Calculated properties

* clean W(110), reaction [C2H5O]* + Hf(NMe2)4 → NMe2* + [C2H5O]Hf(NMe2)3 (Hf(NMe2)4 = tetrakis(dimethylamido)hafnium) at a full inhibitor layer of ethanol (bound by EtOH → C2H5O* + ½ H2; 6.7 per nm²), less one molecule per cell,, 1.48 nm² cell: rev-vdW-DF2//r2SCAN+rVV10 (remark: not checked against measurements; from a constrained structure, not a true saddle; its electronic state is in doubt; the reference layer relaxed to a lower form) Ea from the adsorbed state 3.71 eV
* hydrogen-terminated 4H-SiC(0001) with one Si-H bond per top-layer Si atom, etch step (*C)3SiH + H2O(g) → (*C)2SiH(OH) + *CH (H2O breaking the Si-C back bond), 0.98 nm² cell: HSE06-D3(BJ)//r2SCAN+rVV10 with a ωB97M-V cluster correction (remark: r2SCAN+rVV10 missed its lab check on barriers; on the hexagonally stacked one of this polytype's two terraces) energy barrier from the adsorbed reactants to the transition state 2.45 eV, transition-state energy minus the sum of the isolated reactant energies 2.35 eV, back-reaction barrier 1.43 eV, overall reaction barrier, taken as the greatest climb from any state to one after it 2.45 eV
* clean Si0.5Ge0.5(001)-(2×1) surface, pseudomorphically strained to Si (−2.0% strain), reaction GeH4(g) → GeH3* + H* (dissociative adsorption) at the two atoms of one dimer (bare Si and bare Si), 2.36 nm² cell: RPBE//r2SCAN+rVV10 (remark: r2SCAN+rVV10 missed its lab check on barriers; one random arrangement of the alloy) activation barrier from the adsorbed state 0.36 eV, ΔE‡ measured from the infinitely separated reactants 0.46 eV, reverse barrier height Eb,rev 2.12 eV, effective energy barrier (largest climb from any state to any later state on the path) 0.46 eV
* CoCl2(10-14), ligand transfer Cl* + Zn(C2H5)2 → C2H5* + ZnCl(C2H5), which hands C2H5 to a top Co atom (originally bonded to 5 Cl), 1.49 nm² cell: HSE06-D3(BJ)//r2SCAN+rVV10 (remark: r2SCAN+rVV10 missed its lab check on barriers; a lower path may exist; a spin crossing wasn't calculated) intrinsic activation energy (relative to the adsorbed reactant) 0.79 eV, relative energy of the transition state, with the separated reactants as zero 0.01 eV
* clean Ru(0001), reaction C4H9S* + NH3 → BuSH + NH2* at a full inhibitor layer of butanethiol (bound by BuSH → C4H9S* + ½ H2; 5.7 per nm²), 1.57 nm² cell: rev-vdW-DF2//r2SCAN+rVV10 (remark: r2SCAN+rVV10 missed its lab check on layers' densities and losses; a higher saddle may lie on the way; includes a rearrangement of the surface) Ea from the adsorbed state 1.31 eV
* H-terminated Ge(111), reaction SnCl4(g) + H* → SnCl3* + HCl(g) (exchange with a surface group; the two bonds swap partners) at a surface Ge atom, 1.25 nm² cell: rev-vdW-DF2//r2SCAN+rVV10 (remark: not checked against measurements; a lower path may exist) activation barrier from the adsorbed state 1.33 eV, ΔE‡ measured from the infinitely separated reactants 1.00 eV, ΔE‡_rev (adsorbed products) 1.80 eV, maximum uphill energy along the full pathway through desorption, from any state to any later one 1.33 eV
* amorphous InGaZnO4 surface with an OH density of 6.9 nm⁻², reaction O-H* + O-Sn(NMe2)3* → (O)2Sn(NMe2)2* + HNMe2 (later ligand exchange; following O-H* + Sn(NMe2)4 → O-Sn(NMe2)3* + HNMe2; the grafted Sn is bonded to two O of the surface), 1.16 nm² cell: r2SCAN+rVV10 (remark: this method missed its lab check on barriers; one patch of a glass that a learned potential made) Ea 0.85 eV
* Si(111) with one Br on each top Si atom, etch step (*Si)2SiBr2 → the surface without it + SiBr2(g) (SiBr2 leaving; once the site has reacted with 1 HBr), 1.15 nm² cell: HSE06-D3(BJ)//r2SCAN+rVV10 (remark: r2SCAN+rVV10 missed its lab check on barriers; includes the strain of a crowded layer; other bonds change too) Ea 1.09 eV, barrier for the reverse step, starting from the adsorbed products 0.41 eV, effective activation energy Ea,eff (largest uphill climb from any state to a later one, desorption included) 1.33 eV
* amorphous SiO2 with a surface Si-CH3 density of 4.1 nm⁻², etch step (*O)3Si(CH3) + HF(g) + NH3(g) → (*O)2SiF(CH3) + *OH + NH3(g) (HF breaking the Si-O back bond, with NH3 as the proton's relay), at the Si that starts bonded to O at 1.62, O at 1.64, O at 1.67 and C at 1.85 Å, whose 1.62 Å bond breaks, 1.45 nm² cell: HSE06-D3(BJ)//r2SCAN+rVV10 (remark: r2SCAN+rVV10 missed its lab check on barriers; may include the release of crowding strain; one patch of a glass that a learned potential made; one site of one small amorphous model) energy barrier from the adsorbed reactants to the transition state 0.72 eV, transition-state energy minus the sum of the isolated reactant energies -0.35 eV, ΔE‡_rev (adsorbed products → TS) 0.25 eV
* non-crystalline SiCN hydrogenated to 39 at.% H (cell formula Si36N22C28H54), reaction Si-N + H2S → Si-SH + H-N of one molecule with one Si-N bond, at the bond with the lowest transition state found: r2SCAN+rVV10 (remark: barely checked against measurements; the glass is a bond-switching model; probably about 0.2 eV too low, to judge by coupled cluster on molecules; not counting bonds whose product is barely a minimum; the attacked bond doesn't fully break; a higher saddle may lie on the way) reaction barrier measured from the molecule's most stable state beside the bond 0.56 eV
* clean GaP (110), reaction Te (adatom) + P (top layer) → Te (top layer) + P (adatom) (an adatom's exchange into the top layer), 1.25 nm² cell: RPBE//r2SCAN+rVV10 (remark: not checked against measurements; a lower path may exist) Ea 1.77 eV, reverse barrier height Eb,rev 1.05 eV
* clean Cu(111), reaction Ru(EtCp)2 → C14H17Ru* + H* (by C-H scission; Ru(EtCp)2 = bis(ethylcyclopentadienyl)ruthenium), 0.88 nm² cell: rev-vdW-DF2//r2SCAN+rVV10 (remark: r2SCAN+rVV10 missed its lab check on barriers; crowded by its periodic images) Ea from the adsorbed state 1.22 eV, transition-state level, with the zero of energy at the separated reactants 0.34 eV
* monolayer MoS2, with one top S in 16 missing, etch step NF3(g) → F (on 2 Mo) + NF2 (near the surface, with no covalent bond to it) (NF3 breaking its N-F bond), 1.40 nm² cell: r2SCAN+rVV10 (remark: not checked against measurements; the path was followed in a higher electronic state) energy barrier from the adsorbed reactants to the transition state 0.27 eV, transition-state energy minus the sum of the isolated reactant energies 0.04 eV, back-reaction barrier 2.15 eV, overall reaction barrier, taken as the greatest climb from any state to one after it 0.27 eV
* amorphous HfF4, ligand transfer F* + SiCl4 → Cl* + SiFCl3, which hands Cl to a top Hf atom (originally bonded to 6 F), 1.39 nm² cell: r2SCAN+rVV10 (remark: this method missed its lab check on barriers; one site of one small amorphous model) intrinsic activation energy (relative to the adsorbed reactant) 0.61 eV, relative energy of the transition state, with the separated reactants as zero 0.09 eV, barrier for the reverse step, starting from the adsorbed products 0.92 eV, effective activation energy Ea,eff (largest uphill climb from any state to a later one, desorption included) 0.61 eV
* a-Si2N2O (NH2: 1.7 nm⁻², OH: 3.4 nm⁻², NH: 3.4 nm⁻²), reaction O-H* + PH2(tBu) → O-PH(tBu)* + H2 (PH2(tBu) = (tert-butyl)phosphine), 1.18 nm² cell: rev-vdW-DF2//r2SCAN+rVV10 (remark: r2SCAN+rVV10 missed its lab check on barriers; its edge-sharing tetrahedra may be unusually reactive; one patch of a glass that a learned potential made; the slab has a lower form) Ea from the adsorbed state 2.38 eV, transition-state level, with the zero of energy at the separated reactants 1.90 eV
* hydroxylated m-ZrO2(-111), bridging OH coverage 4.5 nm⁻², reaction OH* + aniline → NHPh* + H2O, 1.33 nm² cell: r2SCAN+rVV10 (remark: this method missed its lab check on barriers; includes a rearrangement of the surface) Ea from the adsorbed state 0.44 eV
* amorphous Al2O3 bearing 7.2 fluorine atoms per square nanometer, reaction F* + MoOCl4 → Cl* + MoOFCl3, 1.11 nm² cell: r2SCAN+rVV10 (remark: this method missed its lab check on barriers; a lower path may exist; includes a rearrangement of the surface; one patch of a glass that a learned potential made; the slab has a lower form) Ea from the adsorbed state 0.96 eV
* amorphous Si3N4 with surface densities of 4.3 NH2 and 4.3 NH per nm², reaction N-H* + TaCl5 → N-TaCl4* + HCl, 1.16 nm² cell: ωB97M-V//r2SCAN+rVV10 (remark: r2SCAN+rVV10 missed its lab check on barriers; includes a surface proton's move; its edge-sharing tetrahedra may be unusually reactive; one patch of a glass that a learned potential made; the slab has a lower form) Ea from the adsorbed state 1.08 eV
* clean AlN (11-20), reaction NH3(g) → NH2* + H* (dissociative adsorption; NH2 goes to the Al atom and H to the N atom) at two bonded surface atoms (bare Al and bare N), 1.07 nm² cell: rev-vdW-DF2//r2SCAN+rVV10 (remark: r2SCAN+rVV10 missed its lab check on barriers) activation barrier from the adsorbed state 1.27 eV, ΔE‡ measured from the infinitely separated reactants -0.59 eV, reverse barrier height Eb,rev 0.87 eV
* Re(0001) whose terrace holds 1.0 F atoms per nm², etch step *ReF4 + *F → ReF5(g) (the Re is an adatom, and takes F from the terrace), 1.05 nm² cell: RPBE//r2SCAN+rVV10 (remark: not checked against measurements; a higher saddle may lie on the way) Ea 0.77 eV, barrier for the reverse step, starting from the adsorbed products 0.09 eV
* SiOCN (amorphous, 11 at% H, model formula Si40O40N18C10H14), reaction Si-C + NH3 → Si-NH2 + H-C of one molecule with one Si-C bond, at one 1.98 Å bond picked for a low transition state and for a low product, with the attacked Si bonded to 2 O, 1 N and 1 C, and the leaving C to 2 H and 2 Si at angles of 97°, 109° and 140° to the bond: r2SCAN on r2SCAN+rVV10 geometries (remark: barely checked against measurements; the glass is a bond-switching model; other bonds change too; probably about 0.2 eV too low, to judge by coupled cluster on molecules; includes the molecule's move from another atom, where it may react more easily) reaction barrier measured from the molecule's most stable state beside the bond 0.58 eV
* hydroxylated monoclinic HfO2(-111), with 2.3 terminal OH and 2.3 bridging OH per nm², reaction O-H* + AlCl3 → O-AlCl2* + HCl (first ligand exchange), 1.31 nm² cell: HSE06-D3(BJ)//r2SCAN+rVV10 (remark: r2SCAN+rVV10 missed its lab check on barriers; other bonds change too; the saddle covers only part of the step; the saddle may be that of another motion) activation barrier (from the start of the path) 0.01 eV, energy of the activated complex with the isolated reactants taken as zero -2.29 eV, maximum rise in energy from any state to a later one on the full reaction and desorption profile 1.40 eV
* clean c(4×4)α-reconstructed GaAs(001) surface, reaction Ga(CH3)3(g) → Ga(CH3)2* + CH3* (dissociative adsorption; Ga(CH3)2 goes to the As atom and CH3 to the Ga atom) at the two atoms of one dimer (bare Ga and bare As), the dimer is the middle one of its block, 1.28 nm² cell: r2SCAN+rVV10 (remark: this method missed its lab check on barriers; no saddle was found; the barrier from the intact adsorbed state is unknown) Ea (relative to the path's starting point) 0.00 eV
* bare wurtzite ZnO(10-10), reaction SiMe3(NMe2) → SiMe3* + NMe2* (dissociative adsorption), 1.34 nm² cell: HSE06-D3(BJ)//r2SCAN+rVV10 (remark: r2SCAN+rVV10 missed its lab check on barriers) activation barrier from the adsorbed state 0.67 eV, ΔE‡ measured from the infinitely separated reactants -0.98 eV